## TiN(100) (clean surface), bis(ethylcyclopentadienyl)ruthenium adsorbed on a full inhibitor layer of butanethiol (bound by BuSH → C4H9S* + ½ H2; 5.6 per nm²), less one molecule per cell,, simulation cell cross-section 1.78 nm²
rev-vdW-DF2//r²SCAN+rVV10 results
remark: not checked against measurements; the reference layer relaxed to a lower form
energy change on adsorption of the intact molecule (negative if bound): -0.56 eV

## amorphous SiO₂ with 4.1 OH per 100 Å² of surface, RuO4 adsorbed on a full inhibitor layer of 1,3-dimethylimidazol-2-ylidene (bound by IMe + H* → C5H9N2*; 0.7 per nm²), simulation cell cross-section 1.45 nm²
optB88-vdW//r²SCAN+rVV10 results
remark: not checked against measurements; one patch of a glass that a learned potential made; the slab has a lower form
energy change on adsorption of the intact molecule (negative if bound): -0.66 eV

## amorphous Al₂O₃ with 7.2 OH per 100 Å² of surface, Mo(CO)6 adsorbed on a full inhibitor layer of pivalic acid (bound by tBuCOOH + OH* → C5H9O2* + H2O; 3.6 per nm²), simulation cell cross-section 1.11 nm²
optB88-vdW//r²SCAN+rVV10 results
remark: not checked against measurements; one patch of a glass that a learned potential made; the slab has a lower form
energy change on adsorption of the intact molecule (negative if bound): -0.50 eV

## Cu2O(100) with 5.6 bridging OH per nm² (a model of copper's native oxide), tetrakis(dimethylamido)hafnium adsorbed on a full inhibitor layer of ethanol (bound by EtOH + OH* → C2H5O* + H2O; 5.6 per nm²), 1.43 nm² cell
optB88-vdW//r²SCAN+rVV10 results
remark: not checked against measurements
energy change on adsorption of the intact molecule (negative if bound): -0.79 eV

## amorphous TiO₂ with 4.1 OH per 100 Å² of surface, tetrakis(tert-butoxo)hafnium adsorbed, simulation cell cross-section 1.46 nm²
r²SCAN+rVV10 results
remark: not checked against measurements; crowded by its periodic images; one patch of a glass that a learned potential made
energy change on adsorption of the intact molecule (negative if bound): -2.47 eV

## β-Si₃N₄(0001) with 6.0 × 10¹⁴ cm⁻² OH and 6.0 × 10¹⁴ cm⁻² NH, pyridine adsorbed, simulation cell cross-section 1.50 nm²
HSE06-D3(BJ)//r²SCAN+rVV10 results
remark: not checked against measurements; the slab has a lower form
energy change on adsorption of the intact molecule (negative if bound): -0.83 eV

## bare Ru(0001), bis(dimethylamino)dimethylsilane adsorbed, 1.01 nm² cell
r²SCAN+rVV10 results
energy change on adsorption of the intact molecule (negative if bound): -2.08 eV

## clean Cu(111) surface, tetrakis(dimethylamido)hafnium adsorbed on a full inhibitor layer of butylamine (bound by BuNH2 → C4H10N* + ½ H2; 6.1 per nm²), less one molecule per cell,, simulation cell cross-section 1.48 nm²
rev-vdW-DF2//r²SCAN+rVV10 results
remark: not checked against measurements
energy change on adsorption of the intact molecule (negative if bound): -0.53 eV

## clean Mo(110) surface, bis(cyclopentadienyl)dihydridomolybdenum adsorbed on a full inhibitor layer of butanethiol (bound by BuSH → C4H9S* + ½ H2; 5.9 per nm²), simulation cell cross-section 1.54 nm²
r²SCAN+rVV10 results
remark: not checked against measurements
energy change on adsorption of the intact molecule (negative if bound): -0.41 eV

## clean (001) surface of C54-type TiSi₂, tricarbonyl(trimethylenemethane)ruthenium adsorbed on a full inhibitor layer of aniline (bound by aniline → C6H6N* + H*; 4.5 per nm²), simulation cell cross-section 1.57 nm²
rev-vdW-DF2//r²SCAN+rVV10 results
remark: not checked against measurements; the slab has a lower form
energy change on adsorption of the intact molecule (negative if bound): -0.34 eV

## clean W(110) surface, acetone adsorbed, simulation cell cross-section 1.13 nm²
r²SCAN+rVV10 results
remark: the adsorbed molecule has a nearly broken bond
energy change on adsorption of the intact molecule (negative if bound): -2.24 eV

## clean Pt(111) surface, acetylacetone (enol) adsorbed, simulation cell cross-section 1.07 nm²
r²SCAN+rVV10 results
remark: its electronic state is in doubt
energy change on adsorption of the intact molecule (negative if bound): -1.52 eV

## amorphous HfO2 with 6.7 OH per nm², methoxo(methyl)bis(methylcyclopentadienyl)hafnium adsorbed on a full inhibitor layer of butanethiol (bound by BuSH + OH* → C4H9S* + H2O; 3.3 per nm²), less one molecule per cell,, 1.19 nm² cell
ωB97M-V//r²SCAN+rVV10 results
remark: not checked against measurements; one patch of a glass that a learned potential made
energy change on adsorption of the intact molecule (negative if bound): -1.08 eV

## H-terminated Si(100)-(2×1), one H per surface dimer atom, Mo(CO)6 adsorbed, simulation cell cross-section 1.18 nm²
optB88-vdW//r²SCAN+rVV10 results
remark: not checked against measurements
energy change on adsorption of the intact molecule (negative if bound): -0.54 eV

## bare TiC(100), (dimethylamino)trimethylsilane adsorbed, 1.21 nm² cell
r²SCAN+rVV10 results
remark: not checked against measurements
energy change on adsorption of the intact molecule (negative if bound): -1.09 eV

## amorphous Ta₂O₅ with 4.7 OH per 100 Å² of surface, trimethoxy(propyl)silane adsorbed, simulation cell cross-section 1.27 nm²
rev-vdW-DF2//r²SCAN+rVV10 results
remark: not checked against measurements; one patch of a glass that a learned potential made; the slab has a lower form
energy change on adsorption of the intact molecule (negative if bound): -1.33 eV

## amorphous InGaZnO₄ with 6.9 OH per 100 Å² of surface, MoO2Cl2 adsorbed on a full inhibitor layer of aniline (bound by aniline + OH* → C6H6N* + H2O; 4.3 per nm²), less one molecule per cell,, simulation cell cross-section 1.16 nm²
optB88-vdW//r²SCAN+rVV10 results
remark: not checked against measurements; one patch of a glass that a learned potential made; the slab has a lower form
energy change on adsorption of the intact molecule (negative if bound): -1.09 eV